{"formula": "Zn₄S₃Te", "sg": "P3m1", "xc": "RPBE", "hole mass (harmonic mean over directions) [m_e]": 0.294}
{"formula": "Cs₃SnPb₂Br₉", "sg": "P-3m1", "xc": "r²SCAN", "hole mass (harmonic mean over directions) [m_e]": 0.139}
{"formula": "MgZn₃F₈", "sg": "Immm", "xc": "PBEsol", "remark": "doubtful", "hole mass (harmonic mean over directions) [m_e]": 1.944}
{"formula": "gamma-GaSe", "sg": "R3m", "case": "sheet, 3 layers", "xc": "vdW-DF-cx", "hole mass (harmonic mean over directions) [m_e]": 2.897}